First-principles data

Experimentally, Be (P63/mmc) has a bulk modulus of 119 GPa (isothermal). MACE-MPA-0 (machine-learned potential) predicts that Be (P63/mmc) has a bulk modulus of 169 GPa.

PBEsol predicts that YSc4N5 (R-3m) (+1.6% biaxial strain in the (10-10) plane) has a strain normal to the (10-10) plane of -0.770 %.